Calculated properties

* clean W(110), reaction Mo(NtBu)2(NMe2)2 → Mo(NtBu)2(NMe2)* + NMe2* (Mo(NtBu)2(NMe2)2 = bis(tert-butylimido)bis(dimethylamido)molybdenum) at a full inhibitor layer of bis(dimethylamino)dimethylsilane (bound by SiMe2(NMe2)2 → SiC4H12N* + C2H6N*; 1.3 per nm²), cell footprint 1.48 nm²: r2SCAN+rVV10 (remark: the inhibitors move aside, over an unknown barrier) Bader charge of the reacting W atom at the transition state 0.20 e, Bader charge of the reacting Mo atom at the transition state 1.94 e, Bader charge of the reacting N atom at the transition state -1.14 e
* model native oxide of W: a-WO₃, 4.1 OH nm⁻², reaction C2H5O* + H* → EtOH at a full inhibitor layer of ethanol (bound by EtOH + OH* → C2H5O* + H2O; 3.4 per nm²), cell footprint 1.46 nm²: r2SCAN+rVV10 (remark: may be too low, as electrons probably enter the slab's coarsely sampled conduction band; one patch of a glass that a learned potential made) Bader charge of the reacting W atom at the transition state 3.12 e, Bader charge of the reacting H atom at the transition state 0.65 e